Computed values

* LuKO₂ (112̄0) surface [P6₃/mmc], slab thickness = 8.4 Å: HSE06 hybrid DFT ionisation energy 3.79 eV
* orthorhombic yttrium indium oxide (100) surface, slab thickness = 11.6 Å: DFT (PBEsol) ionisation energy 5.89 eV
* HgZnSe2, (100) film, about 11 Å thick ({10-10} on the underlying hexagonal axes), with Te for the outermost Se: PBEsol+D3(BJ) ionisation energy 4.79 eV
* TlKI₂ (112̄0) surface [R3̄m], slab thickness = 4.9 Å: HSEsol ionisation energy 6.07 eV
* CaBiO2I [I4mm], (100) surface, 6.0 Å film: r²SCAN+D3(BJ) ionisation energy 4.19 eV
* PdKH (100) surface [Cmcm], slab thickness = 8.2 Å: r2SCAN meta-GGA ionisation energy 3.13 eV
* Ga2Al3As3Sb2 [Imm2], (010) surface, 8.3 Å film: HLE17 ionisation energy 5.96 eV
* Li2PtH6 [Fm-3m], (111) surface, 7.6 Å film: DFT (PBEsol) ionisation energy 6.04 eV
* CaCs₂F₄ (001) surface [I4/mmm], slab thickness = 14.7 Å: HSE06 hybrid DFT ionisation energy 7.31 eV
* CsIF (101) surface [I4/mmm], slab thickness = 8.5 Å: DFT (PBEsol) ionisation energy 4.42 eV
* ordered Ba₀.₈Ca₀.₂Te, (11-20) film, thickness ≈ 10 Å, indexed as {110} in the underlying cubic cell: DFT-LDA ionisation energy 4.03 eV
* monoclinic Y2O3 [C2/m], (001) surface, 14.0 Å film: r2SCAN meta-GGA ionisation energy 2.56 eV
* MgPb3S3Se [Cm], (010) surface, 8.2 Å film: HISS ionisation energy 5.41 eV
* ordered Rb₀.₅Na₀.₅HgBr₃ (112̄0) surface [R3̄], slab thickness = 10.7 Å: r2SCAN meta-GGA ionisation energy 7.03 eV
* LuRb₃F₆ (010) surface [C2/m], slab thickness = 6.6 Å: r2SCAN meta-GGA ionisation energy 6.29 eV
* ordered ZnS₀.₂₅Se₀.₅Te₀.₂₅ (112̄0) surface [R3m], slab thickness = 8.0 Å: HSE06 hybrid DFT ionisation energy 6.10 eV
* SnZrS₄ (100) surface [P2₁], slab thickness = 6.2 Å: HSE06 hybrid DFT ionisation energy 7.34 eV
* PH₄I [P4/nmm], sheet, 2 layers thick: r²SCAN+D4 ionisation energy 6.85 eV
* NaO₂Cl (110) surface [C2/c], slab thickness = 12.9 Å: HISS ionisation energy 6.34 eV
* Ba2PbF6 [Immm], (001) surface, 12.8 Å film: DFT (PBEsol) ionisation energy 5.33 eV
* Mo2STe3 [Pmn21], sheet, 2 layers: rev-vdW-DF2 (remark: doubtful) ionisation energy 4.55 eV
* Ge₃O₄, (010) film, thickness: approx. 12 Å: r2SCAN meta-GGA ionisation energy 6.04 eV
* ordered In₀.₂₅Ga₀.₇₅Se₀.₈₇₅S₀.₁₂₅ [Cm], sheet, 2 layers thick: rVV10 (remark: doubtful) ionisation energy 5.58 eV
* Tl₄CsI₅ (100) surface [Immm], slab thickness = 9.9 Å: GAM ionisation energy 5.01 eV
* CdSiSb₂, (110) film, around 9 Å in thickness, indices relative to the ordered structure's axes, outermost Sb exchanged for As: r2SCAN meta-GGA ionisation energy 5.05 eV
* GaScMg, (110) film, thickness: approx. 9 Å: HSE06 hybrid DFT ionisation energy 4.16 eV
* α-cristobalite silica (001) surface, slab thickness = 7.0 Å: DFT-LDA ionisation energy 8.31 eV [experiment: SiO2 (amorphous): ionisation energy 9.4 eV]
* Sb3AsS6, sheet: DFT (PBEsol) (remark: doubtful) ionisation energy 5.42 eV
* Cs5CuSb2 [R-3m], (10-10) surface, 9.2 Å film: HSE06 hybrid DFT ionisation energy 1.50 eV
* thortveitite-type Sc2Ge2O7 [C2/m], (110) surface, 10.3 Å film: DFT-LDA ionisation energy 7.63 eV
* europium(II) hydride (010) surface [Pnma], slab thickness = 7.3 Å: r2SCAN meta-GGA ionisation energy 1.80 eV
* InSbO₃ (112̄0) surface [R3m], slab thickness = 8.9 Å: DFT (PBEsol) ionisation energy 6.90 eV